First-principles data

Formula, Symmetry, System, Method, Remark, Result
beta-Ga2O3, C2/m, "Zr on Ga's site, in its lowest form at each charge", DD-r2SCAN, not checked against measurements, "Ω_rel for q = +1 with E_F at the valence-band maximum 8.5 Å^3; relaxation volume in charge state +1 with the Fermi level at the conduction band minimum 15.7 Å^3; biaxial strain coefficient of the formation energy ((001) plane, tensile strain positive) in charge state +1, Fermi energy at the valence-band maximum -144 meV/%; dE_f/dε (uniaxial stress ∥ [100], tensile ε > 0, q = +1, E_F = E_VBM) -25 meV/%"
TiSi2, Fddd, "Cl trapped at a vacancy of Si, Cl next to 5 Ti and 9 Si, including the vacancy's formation, Cl taken from Cl2 gas, removed Si referred to the pure element", r2SCAN+rVV10 on rescaled r2SCAN geometries, not checked against measurements, solution energy E_sol excluding zero-point energy 0.88 eV; E_sol incl. r2SCAN ZPE 0.91 eV
Ti(C5H5)Cl3(ad) + AlI2(ad) → Ti(C5H5)Cl2(ad) + AlClI2(ad) on γ-TiAl(110) (Al-terminated), -, -, harmonic transition-state theory on rev-vdW-DF2, "this method missed its lab check on barriers; the saddle is only one stage's, and another may be higher; DFT didn't follow the whole path; further bonds break past the saddle", "log10 of the forward rate constant in s⁻¹ at 200 °C, per site at unit coverages 10.1; log10 of the forward rate constant in s⁻¹ at 300 °C, per site at unit coverages 10.5; log10 of the forward rate constant in s⁻¹ at 400 °C, per site at unit coverages 10.8; log10 of the reverse rate constant in s⁻¹ at 300 °C, per site at unit coverages 3.4"
monoclinic HfO2 of space group P21/c doped with Sc at a 3.12% cation-site fraction and H at a 1.56% anion-site fraction, -, "σ = 0, single SQS configuration, Hf31ScO63H", r2SCAN+rVV10, -, Sc effective coordination number 6.8; mean interatomic distance from Sc to its bonded neighbors 2.145 angstrom; Hf effective coordination number 6.7; mean interatomic distance from Hf to its bonded neighbors 2.124 angstrom; O effective coordination number 3.5; mean interatomic distance from O to its bonded neighbors 2.126 angstrom